First-principles data

Q: What does PET-OMat-S (machine-learned potential) give for the (001) surface of Ba2Si [Pnma] (14.9 Å film)?
A: The E_surf is 0.31 J m⁻².

Task: estimate the r2SCAN result for magnesium-site cadmium (site 2 of 2) in Mg2ZrFeRh4 [P4/mmm, tetragonal] (1 in 8).
Answer: a 4.382 Å, cell length c 6.264 Å, average bond length at the dopant site (8 nearest neighbors) 2.778 Å and volumetric strain based on volume per atom 0.441 %

Task: estimate the r2SCAN result for LaCo4Si [Cmmm, orthorhombic].
Answer: magnetization M 0.71 Bohr magnetons per atom

Task: estimate the PET-OMat-S (machine-learned potential) result for Ti2NiPd3Si2Ge2 [C2].
Answer: modulus of rigidity (Hill average) 31.55 GPa, Hill-averaged Young's modulus 88.01 GPa, ω_max(Γ) of the simulation cell 455.0 cm^-1, ΔE_mix vs. I4mm TiNi2SiGe and I4mm TiPd2SiGe 12.76 meV atom⁻¹, Hill-averaged Poisson ratio 0.395 and aggregate compressional wave velocity V_P 4.995 km s⁻¹

Q: What does MGGAC give for a (10-10)-oriented surface of MgCd2Zn3S6 [P31m, trigonal] (17.6 Å film)?
A: The ionization energy is 6.72 eV.

Task: estimate the PET-OMat-S (machine-learned potential) result for BaPbRhGe2 [Fmm2, orthorhombic].
Answer: bulk elastic modulus 64 GPa

Q: What does PBEsol give for the (10-11) surface of MgHfO3 [R-3] (13.1 Å film)?
A: The ionization energy is 6.26 eV.

Task: estimate the sX-LDA result for a (10-10)-oriented surface of Be3ZnCd2Se3Te3 [P31m, trigonal] (18.3 Å film).
Answer: calculated bandgap energy 2.26 eV

Task: estimate the HSE06 result for SnSiGe4C2 [Pm, monoclinic] (remark: doubtful: it includes the strain energy of another functional's geometry).
Answer: ΔE_mix vs. Pmm2 SnSi5C2 and Pmm2 SnGe5C2 -5.034 meV atom⁻¹

Q: What does r2SCAN give for a (1 0 1)-oriented surface of La2Y4Sn3O2 [I4/mmm, tetragonal] (9.1 Å film)?
A: The conduction band minimum below the vacuum level is 2.57 eV.

Q: What does r2SCAN give for Zr6CuGe2 [P-62m, hexagonal]?
A: The DOS within ~0.4 eV of E_F is 0.998 states/eV per atom.

Q: What does LDA give for Mg2Ge2SbAs2P [C2, monoclinic]?
A: The volume is 24.6 Å³ per atom.

Task: estimate the PBEsol result for a neutral gold-site vacancy (site 3 of 7) in Pd3Au13 [Amm2, orthorhombic] (32-atom cell).
Answer: DOS within ~0.4 eV of E_F 0.340 states/eV per atom

Task: estimate the HSE06 result for ErNiAl [P-62m, hexagonal].
Answer: calculated bandgap energy 0.00 eV

Q: What does vdW-DF2 give for a neutral Sn interstitial in V2SnO6 [P-31m] (27-atom cell, from the pure elements) (remark: doubtful)?
A: The formation energy is 5.64 eV.

Q: What does PET-OMAD-S (machine-learned potential) give for TiTaMo4 [Cmmm]?
A: The heat of formation is -0.17 eV per atom.

Task: estimate the r2SCAN result for molybdenum-site bismuth (site 1 of 3) in Ti5Mo3N4 [Pmm2, orthorhombic] (1 in 6).
Answer: DOS within ~0.4 eV of E_F 0.607 states/eV per atom

Task: estimate the PBEsol result for a (11-20)-oriented surface of La3P2S [P-3m1, trigonal] (4.2 Å film).
Answer: DOS within ~0.2 eV of E_F 0.388 states/eV per atom

Q: What does PBE0-1/3 give for copper-site silver in Cu2PtC6N8H6 [P-3m1, trigonal] (1 in 6)?
A: The calculated widest DOS gap near the Fermi level E_F is 5.460 eV and the calculated E_LUMO − E_HOMO is 5.460 eV.

Q: What does r2SCAN give for silicon-site bismuth (next to 3 Ge and 1 Sn) in Sn5Ge4Si3 [P3m1, trigonal] (1 in 9) (remark: doubtful)?
A: The energy of substitution is 0.07 eV.

Q: What does r2SCAN give for GaAl3As4 [I-42m, tetragonal]?
A: The a is 5.674 Å and the cell length c is 11.35 Å.

Q: What does HSE06 give for CuCd2AlSe4 [I-4, tetragonal]?
A: The calculated bandgap energy is 1.65 eV.

Q: What does PBEsol give for lanthanum-site zirconium in La2Ir3CoSi4 [P-4m2, tetragonal] (1 in 6) (remark: doubtful: it relaxed to a cell whose proportions differ from the given one's by over 8%)?
A: The energy of substitution is 0.47 eV.

Q: What does r2SCAN give for Ca2Zn4InGa3 [P-4m2, tetragonal]?
A: The a is 4.206 Å and the cell length c is 11.11 Å.

Task: estimate the PBEsol result for Cs2Ca2H2ClF3 [Fmmm, orthorhombic].
Answer: S-wave velocity of the polycrystalline material 2.527 km s⁻¹ and Debye temperature (elastic) 304.5 K

Task: estimate the PBEsol result for a neutral O interstitial in Be2SeTe [P-4m2] (32-atom cell, from the pure elements).
Answer: formation energy -1.07 eV

Q: What does HSE06 give for a (11-20)-oriented surface of MnHgTe2 [R-3m, rhombohedral] (7.6 Å film) (remark: doubtful)?
A: The WF is 4.66 eV.

Q: What does LDA give for neutral interstitial carbon in Si11C [P-4m2, tetragonal] (48-atom cell, Si-rich) (remark: doubtful: it includes the strain energy of another functional's geometry)?
A: The formation energy is 1.44 eV.

Q: What does optB88-vdW give for a neutral Mg vacancy (site 1 of 2) in MgCO3 [P321] (45-atom cell, from the pure elements) (remark: doubtful: it includes the strain energy of another functional's geometry)?
A: The formation energy is 9.47 eV.

Task: estimate the PBEsol result for Pb8Sn2S5Se5 [P-1, triclinic].
Answer: a 4.212 Å, b lattice parameter 7.298 Å and cell length c 17.41 Å

Task: estimate the HSE12 result for nitrogen-site oxygen (next to 4 Ga) in InGa3N2As2 [R3m, rhombohedral] (25% O) (remark: doubtful).
Answer: total magnetic moment per cell 0.375 Bohr magnetons and maximum local spin moment 0.084 Bohr magnetons

Task: estimate the r2SCAN result for germanium-site antimony in Sr2AlGeP [P21/m, monoclinic] (1 in 8).
Answer: a 7.543 Å, b lattice parameter 4.277 Å, cell length c 9.431 Å, average bond length at the dopant site (2 nearest neighbors) 2.727 Å and volumetric strain based on volume per atom 0.832 %